DFT results

Cu3AgGe2S6 (space group P1, no. 1) was studied in PBEsol+D3(BJ) (remark: doubtful: it includes the strain energy of another functional's geometry), where its energy of mixing from Cu2GeS3 and Ag2GeS3 in the Cc structure equals 7.619 meV/atom.
Within DFT-PBEsol, CuAg3Ge2S6 (space group P1, no. 1) is found to have an energy of mixing from Cu2GeS3 and Ag2GeS3 in the Cc structure of 4.477 meV/atom.